Calculated properties

ordered Mg0.5Zn0.5S0.75Te0.25 (P3m1), in the Cd2Zn2S3Te lattice by DFT-r2SCAN → average distance from each atom to its closest neighbor 2.474 Å, average nearest-neighbor distance at the 4-coordinate Mg site 2.571 Å
ZrAg2In (P4mm) by PET-OMAD-S (machine-learned potential) → elastic stiffness c44 58.83 GPa, isotropic Poisson ratio (VRH) 0.363, polycrystalline P-wave velocity 3.914 km s⁻¹, polycrystalline shear wave velocity 1.816 km s⁻¹, ΘD (elastic) 228.3 K
InSb (indium(III) antimonide) by DFT-r2SCAN → lattice constant a 6.556 Å, crystallographic density Dx 5.578 g/cc, average distance from each atom to its closest neighbor 2.839 Å, shortest In–neighbor distance in the first coordination shell 2.839 Å, first-shell In bond distance (max.) 2.839 Å; vs observed: a = 6.48 Å (300 K), density 5.74 g/cm³ (zinc blende, solid at melting point)
MnZnSn (P4/nmm), in the MnZnGe lattice by PBEsol+DMFT → maximum dynamically screened moment of a d shell in the paramagnetic state 2.450 Bohr magnetons, maximum equal-time d-shell moment 2.885 Bohr magnetons